Simulation summary

According to PBEsol, Sn on the Al site in wurtzite aluminum nitride in P63mc (1 out of 24) has a lattice constant a of 3.132 Å, a lattice constant c of 5.039 Å, a mean distance from the doped site to its 4 nearest neighbours of 2.154 Å and a change in volume per atom of 2.307 %.
At the PBEsol level, Sb substituting for Ge in GeSi3 in Amm2 (under +0.75% of biaxial strain in the (11-20) plane, 1 in 8) shows a substitution energy of 0.9 eV.
At the r2SCAN level, the (010) face of TiNbGe2 in Cmmm (9.4 Å thick) shows a work function of 3.7 eV.
At the PET-OMAD-S (machine-learned potential) level, TiNbRu2 in Fm-3m shows a volume of 15 Å³ per atom.
According to PBE, Sb on the Si site in α-cristobalite silica in P41212 (x_Sb = 12.5%) has a net spin moment of the cell of 1 μB and a largest spin moment on one atom of 0.203 μB.
At the PBE level, Ni4Mn3Al in Im-3m (remark: doubtful: it includes the strain energy of another functional's geometry) shows an energy of mixing from NiAl and NiMn in the Pm-3m structure of -0.183 meV/atom.
At the PET-OMat-S (machine-learned potential) level, the (11-20) face of Pb3CdS4 in R-3m (8.3 Å thick) shows a surface energy of 0.2 J/m².
According to PBEsol, the (010) surface of CoAgAs4 in P21/c (9.0 Å film) (remark: doubtful: it includes the strain energy of another functional's geometry) has a surface energy of 0.6 J/m².
According to PBE, B4PN3 in P-43m has a hole mass (harmonic mean over directions) of 0.424 m_e, a shear modulus (Hill average) of 261.2 GPa, a Young's modulus (Hill average) of 596.6 GPa, a highest zone-centre vibration of the computed cell of 1153 cm⁻¹, an energy of mixing from BN and BP in the F-43m structure of 480.5 meV/atom and a Poisson's ratio (Hill average) of 0.142.
According to PW91, a (001) film of lutetium nitride (LuN) (thickness ≈ 10 Å, Ti substituted for the outermost Lu) has a density of states within about 0.2 eV of the Fermi level of 0.326 states/eV per atom.
At the LDA level, a neutral N-site vacancy in Al3InN4 in P-43m (32 atoms per supercell, pure elements as reference) (remark: doubtful: it includes the strain energy of another functional's geometry) shows a defect formation energy of 4.8 eV.
According to PBEsol, the (11-20) face of Sc2SeTe2 in P-6m2 (4.4 Å thick) (remark: doubtful: it includes the strain energy of another functional's geometry) has a surface energy of 0.5 J/m².
At the LDA level, a sheet of antimony telluride (Sb2Te3) in R-3m (layer count 3) shows a cleavage energy of 0.3 J/m².
At the MACE-MPA-0 (machine-learned potential) level, PbCdTe2 in R-3m shows a volume of 32 Å³ per atom.
At the r2SCAN level, Nb4CoSi in P4/mcc shows a density of states within about 0.4 eV of the Fermi level of 0.837 states/eV per atom.
According to r2SCAN, a neutral Ga antisite on the Al site (site 2 of 3) in GaAlN2 in Cm (36-atom simulation cell) has a calculated widest gap near the Fermi level of 3.401 eV and a calculated gap between filled and empty levels of 3.401 eV.
At the PBE level, a neutral Mn-site vacancy (10-fold site) in Mg2Mn2N in P4/mmm (30-atom simulation cell) (remark: not the ground state) shows a density of states within about 0.4 eV of the Fermi level of 0.655 states/eV per atom, a spin polarisation near the Fermi level of -29.31 % and a largest spin moment on one atom of 3.721 μB.
At the PBEsol level, V2SeS in Pmmn shows an energy of formation of -0.9 eV per atom.
At the AM05 level, CoPt2Ni in Pmmm (remark: doubtful: it includes the strain energy of another functional's geometry) shows an energy of formation of -0.1 eV per atom.
When TiO2 (anatase, I41/amd) is measured, the ionisation energy is 7.3 eV (valence band maximum relative to vacuum). According to LAK, the (100) face of titanium dioxide(B) in C2/m (11.6 Å thick) (remark: doubtful: the cell's symmetry or starting geometry may have kept it from a lower structure) has an ionization potential of 6.4 eV.
According to PBEsol, the (110) surface of TiCoCuAl in P4mm (7.9 Å film) has a surface energy of 1.9 J/m².
At the PBEsol level, InGaNAs in Pmm2 shows a volume of 19 Å³ per atom.
At the GFN1-xTB (tight binding) level, Ga4PAs2Sb in Cm shows a volume of 25 Å³ per atom.
At the PBEsol level, Al3GaAs2Sb2 in P3m1 shows an energy of mixing from Ga2AsSb and Al2AsSb in the P3m1 structure of 3.240 meV/atom.